First-principles data

DFT-r2SCAN predicts that As4 Ga1 In4 Sb1 (R3m) has an enthalpy of formation of -0.36 eV/atom.
DFT (LDA) predicts that O1 S2 W1 (P6/mmm) has an enthalpy of formation of -1.05 eV/atom.
DFT (LDA) gives Au1 Ga1 (I4₁/amd) an enthalpy of formation of -0.12 eV/atom.
DFT-HSE06 predicts that LaRuGe (P4/nmm) has an enthalpy of formation of -0.83 eV/atom.